Computed values

With HSE06, we obtain for Rb3BiNp2O9 (P-3m1) a calculated E_gap of 2.68 eV.

With HSE06, we obtain for Cr3Sn2Se8 (C2/m, No. 12) a calculated E_gap of 0.00 eV.

With HSE06, we obtain for CaZnPb (P63/mmc) a calculated E_gap of 0.00 eV.

With HSE06, we obtain for BaSrMgTaO6 (F-43m, No. 216) a calculated E_gap of 0.00 eV.

Calculations on Fr2VI5 (Fmm2, No. 42) with HSE06 yield a calculated E_gap of 1.98 eV.

With HSE06, we obtain for Rb3Cd2MnBr9 (P-3m1, No. 164) a calculated E_gap of 2.09 eV.

With HSE06, we obtain for Al12Si (Im-3, No. 204) a calculated E_gap of 0.00 eV.

With HSE06, we obtain for GaMo4Te4Se4 (F-43m, No. 216) a calculated E_gap of 0.92 eV.

With HSE06, we obtain for Fe3Pa(BO3)4 (P1, No. 1) a calculated E_gap of 1.38 eV.

With HSE06, we obtain for NaReH2Cl8 (P-1) a calculated E_gap of 0.92 eV.

With HSE06, we obtain for Cs3Tb2YTe6 (C2/m, No. 12) (remark: 4f levels left out) a calculated E_gap of 1.90 eV.

Calculations on CuFeTeO6 (P42nm, No. 102) with r2SCAN+U yield a calculated E_gap of 0.53 eV.